orthorhombic AuCsTe (Pmma) (300 K) was studied in r2SCAN+rVV10, where its cubic-to-harmonic force ratio in percent at classical thermal displacements equals 26, its percentage share of four-phonon interactions in the scattering of heat-conducting phonons equals 20 and its percent of lattice heat conduction due to interband phonon tunneling equals 13. cubic In8O8Pt (Fm-3m) (600 K) was studied in r²SCAN, where its cubic-to-harmonic force ratio in percent at classical thermal displacements equals 25, its percentage share of four-phonon interactions in the scattering of heat-conducting phonons equals 9 and its percent of lattice heat conduction due to interband phonon tunneling equals 9. Within r2SCAN+U, tetragonal CrO6SbTi (P42nm) (300 K) is found to have a cubic-to-harmonic force ratio in percent at classical thermal displacements of 13, a percentage share of four-phonon interactions in the scattering of heat-conducting phonons of 3 and a percent of lattice heat conduction due to interband phonon tunneling of 2. orthorhombic CrSbO4 (chromium antimonate) (Cmmm) (300 K) was studied in r2SCAN+U, where its cubic-to-harmonic force ratio in percent at classical thermal displacements equals 13, its percentage share of four-phonon interactions in the scattering of heat-conducting phonons equals 4 and its percent of lattice heat conduction due to interband phonon tunneling equals 0.00. Within r²SCAN, InGaWO6 (P-31c) (at 300 K) is found to have a cubic-to-harmonic force ratio in percent at classical thermal displacements of 15, a percentage share of four-phonon interactions in the scattering of heat-conducting phonons of 4 and a percent of lattice heat conduction due to interband phonon tunneling of 7. Within r2SCAN+rVV10, rhombohedral Al2Sb2Sr (R-3m) (600 K) is found to have a cubic-to-harmonic force ratio in percent at classical thermal displacements of 28, a percentage share of four-phonon interactions in the scattering of heat-conducting phonons of 22 and a percent of lattice heat conduction due to interband phonon tunneling of 3. wurtzite-derived zinc titanium nitride (300 K) was studied in r²SCAN, where its cubic-to-harmonic force ratio in percent at classical thermal displacements equals 16, its percentage share of four-phonon interactions in the scattering of heat-conducting phonons equals 4 and its percent of lattice heat conduction due to interband phonon tunneling equals 1. trigonal Ba3MgO9Sb2 (P-3m1) (300 K) was studied in r²SCAN, where its cubic-to-harmonic force ratio in percent at classical thermal displacements equals 15, its percentage share of four-phonon interactions in the scattering of heat-conducting phonons equals 5 and its percent of lattice heat conduction due to interband phonon tunneling equals 7. β-calcium nitride (300 K) was studied in r²SCAN, where its cubic-to-harmonic force ratio in percent at classical thermal displacements equals 16, its percentage share of four-phonon interactions in the scattering of heat-conducting phonons equals 3 and its percent of lattice heat conduction due to interband phonon tunneling equals 5. Within r²SCAN, monoclinic AgGa5Se8 (C2) (600 K) is found to have a cubic-to-harmonic force ratio in percent at classical thermal displacements of 26, a percentage share of four-phonon interactions in the scattering of heat-conducting phonons of 23 and a percent of lattice heat conduction due to interband phonon tunneling of 12. Within r2SCAN+U, Ca4NiO6 (R-3c) (at 300 K) is found to have a cubic-to-harmonic force ratio in percent at classical thermal displacements of 15, a percentage share of four-phonon interactions in the scattering of heat-conducting phonons of 6 and a percent of lattice heat conduction due to interband phonon tunneling of 11. Ba3CeZrS6 (R-3c) (at 300 K) was studied in r2SCAN+rVV10, where its cubic-to-harmonic force ratio in percent at classical thermal displacements equals 17, its percentage share of four-phonon interactions in the scattering of heat-conducting phonons equals 5 and its percent of lattice heat conduction due to interband phonon tunneling equals 9. Within r²SCAN, epsilon-indium sulfide (300 K) is found to have a cubic-to-harmonic force ratio in percent at classical thermal displacements of 18, a percentage share of four-phonon interactions in the scattering of heat-conducting phonons of 7 and a percent of lattice heat conduction due to interband phonon tunneling of 6. orthorhombic Sn3O4 (tritin tetroxide) (Pbam) (300 K) was studied in r²SCAN, where its cubic-to-harmonic force ratio in percent at classical thermal displacements equals 17, its percentage share of four-phonon interactions in the scattering of heat-conducting phonons equals 12 and its percent of lattice heat conduction due to interband phonon tunneling equals 4. rhombohedral AuGaS2 (R-3m) (300 K) was studied in r²SCAN, where its cubic-to-harmonic force ratio in percent at classical thermal displacements equals 17, its percentage share of four-phonon interactions in the scattering of heat-conducting phonons equals 16 and its percent of lattice heat conduction due to interband phonon tunneling equals 2. Within r²SCAN, inverse spinel magnesium indium oxide (Imma) (600 K) is found to have a cubic-to-harmonic force ratio in percent at classical thermal displacements of 26, a percentage share of four-phonon interactions in the scattering of heat-conducting phonons of 7 and a percent of lattice heat conduction due to interband phonon tunneling of 5. Within r²SCAN, monoclinic O9P2Sr2Ti (Cc) (300 K) is found to have a cubic-to-harmonic force ratio in percent at classical thermal displacements of 13, a percentage share of four-phonon interactions in the scattering of heat-conducting phonons of 12 and a percent of lattice heat conduction due to interband phonon tunneling of 25. trigonal Au7IP10 (P-31m) (300 K) was studied in r²SCAN, where its cubic-to-harmonic force ratio in percent at classical thermal displacements equals 17, its percentage share of four-phonon interactions in the scattering of heat-conducting phonons equals 27 and its percent of lattice heat conduction due to interband phonon tunneling equals 4. tetragonal MnMoO6Ta (P42nm) (300 K) was studied in r2SCAN+U, where its cubic-to-harmonic force ratio in percent at classical thermal displacements equals 15, its percentage share of four-phonon interactions in the scattering of heat-conducting phonons equals 11 and its percent of lattice heat conduction due to interband phonon tunneling equals 12. Within r²SCAN, trigonal ordered Ba0.5Sr0.5V2N4 (P-31m) (600 K) is found to have a cubic-to-harmonic force ratio in percent at classical thermal displacements of 20, a percentage share of four-phonon interactions in the scattering of heat-conducting phonons of 10 and a percent of lattice heat conduction due to interband phonon tunneling of 14. cubic Fe3Si (triiron silicide) (Fm-3m) (300 K) was studied in r²SCAN, where its cubic-to-harmonic force ratio in percent at classical thermal displacements equals 14, its percentage share of four-phonon interactions in the scattering of heat-conducting phonons equals 4 and its percent of lattice heat conduction due to interband phonon tunneling equals 5. Within r²SCAN, NbSbO4 (Pna21) (at 600 K) is found to have a cubic-to-harmonic force ratio in percent at classical thermal displacements of 20, a percentage share of four-phonon interactions in the scattering of heat-conducting phonons of 24 and a percent of lattice heat conduction due to interband phonon tunneling of 58. orthorhombic SSe2Y2 (Immm) (600 K) was studied in r2SCAN+rVV10, where its cubic-to-harmonic force ratio in percent at classical thermal displacements equals 25, its percentage share of four-phonon interactions in the scattering of heat-conducting phonons equals 13 and its percent of lattice heat conduction due to interband phonon tunneling equals 5. BeSiAsP (I212121) (at 600 K) was studied in r²SCAN, where its cubic-to-harmonic force ratio in percent at classical thermal displacements equals 20, its percentage share of four-phonon interactions in the scattering of heat-conducting phonons equals 14 and its percent of lattice heat conduction due to interband phonon tunneling equals 0.00. Within r2SCAN+U, NiMn2O6 (P-31m) (at 300 K) is found to have a cubic-to-harmonic force ratio in percent at classical thermal displacements of 14, a percentage share of four-phonon interactions in the scattering of heat-conducting phonons of 3 and a percent of lattice heat conduction due to interband phonon tunneling of 2. orthorhombic BFeO4Pb (Pnma) (600 K) was studied in r2SCAN+U, where its cubic-to-harmonic force ratio in percent at classical thermal displacements equals 20, its percentage share of four-phonon interactions in the scattering of heat-conducting phonons equals 15 and its percent of lattice heat conduction due to interband phonon tunneling equals 28. Within r²SCAN, cubic Bi12NbO20 (I23) (300 K) is found to have a cubic-to-harmonic force ratio in percent at classical thermal displacements of 18, a percentage share of four-phonon interactions in the scattering of heat-conducting phonons of 11 and a percent of lattice heat conduction due to interband phonon tunneling of 39. Within r²SCAN, monoclinic Ba2N3Nb (C2/c) (300 K) is found to have a cubic-to-harmonic force ratio in percent at classical thermal displacements of 15, a percentage share of four-phonon interactions in the scattering of heat-conducting phonons of 9 and a percent of lattice heat conduction due to interband phonon tunneling of 17. NaCl-type terbium nitride (300 K) was studied in r²SCAN, where its cubic-to-harmonic force ratio in percent at classical thermal displacements equals 12, its percentage share of four-phonon interactions in the scattering of heat-conducting phonons equals 14 and its percent of lattice heat conduction due to interband phonon tunneling equals 1. tetragonal BiO2Y2 (I4/mmm) (600 K) was studied in r²SCAN, where its cubic-to-harmonic force ratio in percent at classical thermal displacements equals 20, its percentage share of four-phonon interactions in the scattering of heat-conducting phonons equals 18 and its percent of lattice heat conduction due to interband phonon tunneling equals 6. trigonal LaO6Rh2 (P-31m) (300 K) was studied in r²SCAN, where its cubic-to-harmonic force ratio in percent at classical thermal displacements equals 16, its percentage share of four-phonon interactions in the scattering of heat-conducting phonons equals 7 and its percent of lattice heat conduction due to interband phonon tunneling equals 4. hexagonal samarium phosphate (600 K) was studied in r²SCAN, where its cubic-to-harmonic force ratio in percent at classical thermal displacements equals 18, its percentage share of four-phonon interactions in the scattering of heat-conducting phonons equals 14 and its percent of lattice heat conduction due to interband phonon tunneling equals 17.